According to HSE06 hybrid DFT, the Au_Ti defect in tetragonal SrTiO3 in #140 (charge 0, spin 1/2, about C1 symmetry, nucleus: Ti with 6 O at 1.83 to 2.02 Å, 3.95 Å from the atom with the most spin) (remark: hardly checked against measurements for such a metal; this charge is never the stable one; some of the distortion may be the host's own) has a principal value of A(⁴⁷Ti) with the smallest magnitude of -10.2 MHz, an intermediate-magnitude principal value of the ⁴⁷Ti hyperfine tensor of -10.4 MHz, a principal value of A(⁴⁷Ti) with the largest magnitude of -17.0 MHz and a core-polarization contribution to the ⁴⁷Ti isotropic hyperfine coupling of 1.73 MHz.